bare W(110), bis(tert-butylimido)bis(dimethylamido)molybdenum adsorbed on a full inhibitor layer of trimethoxy(propyl)silane (bound by Si(nPr)(OMe)3 → SiC5H13O2* + CH2O* + ½ H2; 2.0 per nm²), 1.48 nm² cell / r2SCAN+rVV10 (remark: not checked against measurements) / molecular adsorption energy (negative if bound): -0.90 eV
amorphous SiO2 film surface with an areal OH density of 4.1/nm², WF6 adsorbed on a full inhibitor layer of (dimethylamino)trimethylsilane (bound by SiMe3(NMe2) + H* → SiC3H9* + C2H7N; 2.8 per nm²), 1.45 nm² supercell / ωB97M-V//r2SCAN+rVV10 (remark: not checked against measurements; one patch of a glass that a learned potential made; the slab has a lower form) / molecular adsorption energy (negative if bound): -0.34 eV